Calculated properties

Task: estimate the HSE06@PBE result for antifluorite sodium telluride.
Answer: computed energy band gap 2.84 eV

Task: estimate the r2SCAN+rVV10 result for a neutral interstitial F atom (F_i) in half-Heusler titanium cobalt antimonide (space group F-43m, cubic) (24-atom supercell, referenced to the pure elements).
Answer: defect formation energy 0.63 eV

Task: estimate the GGA-PBE result for neutral Mg on the Au site (Mg_Au) in MgAu2SiO4 (space group P-3m1, trigonal) (32-site supercell).
Answer: mean radial shift ⟨Δr⟩ of the defect's first neighbours (negative if inward) 0.046 angstrom and largest displacement magnitude among host-lattice atoms 1.436 angstrom

Q: What does SevenNet-0 (machine-learned potential) give for the (010) surface of α-PbO2-type GeO2 (space group Pbcn) (13.5 Å film)?
A: The surface energy γ is 1.17 J/m^2.

Task: estimate the rSCAN result for gamma-MoC (space group P-6m2) (remark: doubtful: it includes the strain energy of another functional's geometry).
Answer: enthalpy of formation -0.23 eV per atom
When it is measured, the formation enthalpy is -8.4 kJ/mol (simple hexagonal, 298 K).

Q: What does GGA-PBE give for silver (0001) (space group R-3m, rhombohedral) (thickness t = 21.0 Å)?
A: The DOS within ~0.2 eV of EF is 0.300 states/eV per atom.

Q: What does GGA-PBE give for RuNiAl3 intermetallic (space group I4mm, tetragonal) (remark: without LO-TO splitting)?
A: The highest phonon wavenumber at q = 0 (without LO–TO splitting) is 411 cm⁻¹.

Q: What does GGA-PBE give for the (100) surface of GaAlN2 (space group Pmn21) (7.9 Å film)?
A: The average nearest-neighbor distance is 1.868 angstrom, the geometric slab thickness excluding atomic radii is 6.442 angstrom and the shortest interatomic contact is 1.796 angstrom.